First-principles data

Within PBEsol+DMFT, HfNbCSe (P6̄m2) is found to have a largest paramagnetic-state d-shell local moment at long times of 0.056 μB, a largest instantaneous d-shell moment m_inst of 1.687 μB and a quasiparticle mass renormalisation of 1.064. Within HSE06, Mg2YAg (F-43m) is found to have a calculated band gap of 0.00 eV.